At the r2SCAN meta-GGA level, MgLi$_2$SiTe$_4$ (I-42m, tetragonal) shows a directional harmonic mean hole mass ⟨1/m$_h$*⟩⁻¹ of 0.989 m_e, an isotropic shear modulus μ (Hill approximation) of 12.29 GPa, a Hill-averaged Young's modulus of 32.32 GPa, an elastic stiffness coefficient c$_{11}$ of 43.25 GPa and an elastic stiffness coefficient c$_{12}$ of 28.13 GPa.